First-principles data

[r2SCAN+rVV10] amorphous Si3N4 with 4.3 NH2 and 4.3 NH per nm², reaction Mo(CO)6 → MoC6O6(NH2)* (in which the surface's Si-N bond parts, with what it took from the surface in brackets) at a full inhibitor layer of butanoic acid (bound by nPrCOOH + NH2* → C4H7O2* + NH3; 4.3 per nm²), 1.16 nm² cell (remark: an unconfirmed saddle; one patch of a glass that a learned potential made; the slab has a lower form): Bader charge of the reacting Si atom at the transition state = 3.16 e, Bader charge of the reacting N atom at the transition state = -1.62 e, Bader charge of the reacting C atom at the transition state = 0.94 e, Bader charge of the reacting O atom at the transition state = -1.29 e
[r2SCAN+rVV10] amorphous SiO2 with 4.1 OH per nm², reaction [C5H9O2]* + MoCl5 → Cl* + [C5H9O2]MoCl4 at a full inhibitor layer of pivalic acid (bound by tBuCOOH + OH* → C5H9O2* + H2O; 2.8 per nm²), less one molecule per cell,, 1.45 nm² cell (remark: an unconfirmed saddle; one patch of a glass that a learned potential made; the slab has a lower form): Bader charge of the reacting Si atom at the transition state = 3.34 e, Bader charge of the reacting O atom at the transition state = -1.37 e, Bader charge of the reacting Mo atom at the transition state = 2.10 e, Bader charge of the reacting Cl atom at the transition state = -0.49 e